Simulation summary

When a nanosheet of Li2PdI6 (P-31m) (1 ML) is calculated with rev-vdW-DF2, the VBM depth below vacuum is 6.28 eV.
We ran HSE06 on the (100) surface plane of ordered In0.8Al0.2N (I-4m2) (slab thickness = 5.1 Å) (remark: doubtful: the cells may differ in a second way, such as a distortion that only some of them made, so their differences needn't come from the stated change) and found that its VBM depth below vacuum is 5.55 eV.